stannic sulfide (SnS2) in No. 141, Na-on-Sn substitution, on 1 of 8 sublattice sites by AM05 (remark: doubtful: the k-mesh, or the interpolation on it, may be too coarse) -> net spin moment of the cell 0.333 μB, largest spin moment on one atom 0.087 μB
osmium disilicide (OsSi2) in No. 64, Mn-on-Os substitution (site 2 of 2), on 1 of 8 sublattice sites by BEEF-vdW -> net spin moment of the cell 1 μB, largest spin moment on one atom 1.150 μB
S8Sn3Zr in No. 156, P-on-S substitution (site 4 of 8), on 1 of 24 sublattice sites by r²SCAN+rVV10 -> net spin moment of the cell 1 μB, largest spin moment on one atom 0.456 μB
Al4GeO10Ti in No. 38, Si-on-Al substitution (site 2 of 2), 8.33% Si substitution by DFT (PBEsol) -> net spin moment of the cell 1 μB, largest spin moment on one atom 0.317 μB
Mn2NPY in No. 63, La-on-Y substitution, on 1 of 6 sublattice sites by HISS -> net spin moment of the cell 38.94 μB, largest spin moment on one atom 3.021 μB
AgAlCo2 in No. 187, Pb-on-Ag substitution, on 1 of 9 sublattice sites by DFT (PBEsol) (remark: doubtful) -> net spin moment of the cell 15.26 μB
Cd7Se5Te2 in No. 160, In-on-Cd substitution (site 7 of 7), on 1 of 21 sublattice sites by r2SCAN meta-GGA (remark: doubtful: the moment doesn't fit the electron count, so bands are partly filled on this k-mesh) -> net spin moment of the cell 0.556 μB, largest spin moment on one atom 0.122 μB
AlH6NaRb2 in No. 225, neutral interstitial H, 40-atom supercell by r²SCAN+D3(BJ) -> net spin moment of the cell 1 μB, largest spin moment on one atom 0.066 μB
ordered In0.125Al0.875N in No. 8, neutral vacancy on the Al sublattice (site 3 of 5), 32-atom supercell by r²SCAN+rVV10 -> net spin moment of the cell 3 μB, largest spin moment on one atom 0.614 μB
wurtzite indium monoarsenide, Se-on-In substitution, on 1 of 18 sublattice sites by vdW-DF2 (remark: doubtful: the moment doesn't fit the electron count, so bands are partly filled on this k-mesh) -> net spin moment of the cell 0.709 μB, largest spin moment on one atom 0.139 μB
delafossite CuInO2 in R-3m, Fe substituting for In, 1 in 7 by TASK -> net spin moment of the cell 4.998 μB, largest spin moment on one atom 4.230 μB
BeTe4Zn3 in No. 156, B-on-Be substitution, on 1 of 4 sublattice sites by HSE06 hybrid DFT (remark: doubtful) -> net spin moment of the cell 0.500 μB, largest spin moment on one atom 0.120 μB
Br4RaSr in No. 166, neutral vacancy on the Br sublattice (4-fold site), 24-atom supercell by DFT (PBEsol) -> net spin moment of the cell 0.999 μB, largest spin moment on one atom 0.028 μB
β-gallium monoselenide in No. 194, Ni-on-Ga substitution, on 1 of 16 sublattice sites by DFT-LDA (remark: doubtful: the moment doesn't fit the electron count, so bands are partly filled on this k-mesh) -> net spin moment of the cell 0.747 μB, largest spin moment on one atom 0.493 μB
rhombohedral lithium metaniobate in No. 161, K-on-Nb substitution, 12.5% K substitution by DFT-LDA -> net spin moment of the cell 4 μB, largest spin moment on one atom 0.690 μB
gallium orthovanadate (GaVO4) in No. 30, Si-on-Ga substitution, 25% Si substitution by DFT (PBEsol) -> net spin moment of the cell 1 μB, largest spin moment on one atom 0.346 μB
trigermanium tetranitride (Ge3N4) in No. 141, Ru-on-Ge substitution (6-fold site), on 1 of 12 sublattice sites by DFT-LDA -> net spin moment of the cell 1.999 μB, largest spin moment on one atom 1.294 μB
ordered Zr0.5Ti0.5F3 in No. 166, Hf-on-Zr substitution, on 1 of 4 sublattice sites by HSE06 hybrid DFT -> net spin moment of the cell 0.000 μB, largest spin moment on one atom 1.417 μB
Ca2O8Ru3 in No. 12, neutral Cu at an interstitial site, 26-atom supercell by HISS -> net spin moment of the cell 7 μB, largest spin moment on one atom 1.359 μB
CZSiS (Cu2ZnSiS4) in No. 31, Br-on-S substitution (site 1 of 3), on 1 of 16 sublattice sites by DFT (PBEsol) -> net spin moment of the cell 1 μB, largest spin moment on one atom 0.239 μB
2H-gallium monophosphide, Ti-on-Ga substitution, on 1 of 18 sublattice sites by DFT (PBEsol) -> net spin moment of the cell 1 μB, largest spin moment on one atom 0.643 μB
zincblende magnesium selenide, Pt-on-Mg substitution, on 1 of 27 sublattice sites by r²SCAN+rVV10 -> net spin moment of the cell 2 μB, largest spin moment on one atom 0.916 μB
TiCo6Si6 in P-31m, Sb substituting for Si (site 1 of 3), 1 in 18 by TM (remark: doubtful) -> net spin moment of the cell 1.635 μB
natisite-type GeNa2O5Ti, neutral vacancy on the Ge sublattice, 36-atom supercell by r2SCAN meta-GGA -> net spin moment of the cell 4 μB, largest spin moment on one atom 0.884 μB
CsKZnSn in Amm2, neutral Cs vacancy, 32-atom cell by r2SCAN meta-GGA -> net spin moment of the cell 0.999 μB, largest spin moment on one atom 0.075 μB
ordered MoS1.5Te0.5 in No. 25, Bi-on-Mo substitution (site 4 of 4), on 1 of 8 sublattice sites by vdW-DF-C09 (remark: doubtful) -> net spin moment of the cell 0.280 μB, largest spin moment on one atom 0.075 μB
AgMnSe2 in P-3m1, neutral Mn-on-Ag antisite, 36-atom cell by HSEsol -> net spin moment of the cell 42 μB, largest spin moment on one atom 4.655 μB
Mg5O6Zn in No. 155, P-on-O substitution (site 1 of 3), on 1 of 24 sublattice sites by DFT (PBEsol) -> net spin moment of the cell 1 μB, largest spin moment on one atom 0.386 μB
molybdenum(IV) telluride (MoTe2), Al-on-Mo substitution in a sheet, 11.1% Al substitution by r2SCAN meta-GGA (remark: doubtful: the moment doesn't fit the electron count, so bands are partly filled on this k-mesh) -> net spin moment of the cell 2.054 μB, largest spin moment on one atom 0.286 μB
Ag2HgS2SnTe2 in No. 5, Tl-on-Hg substitution, on 1 of 4 sublattice sites by HSE06 hybrid DFT (remark: doubtful) -> net spin moment of the cell 0.500 μB, largest spin moment on one atom 0.100 μB
AlGeO5Y in No. 55, Mg-on-Al substitution, on 1 of 4 sublattice sites by r²SCAN+rVV10 -> net spin moment of the cell 1 μB, largest spin moment on one atom 0.411 μB
SrAg2SnS3Se in P1, V substituting for Sn, 1 in 4 by DFT (PBEsol) -> net spin moment of the cell 1.074 μB, largest spin moment on one atom 1.008 μB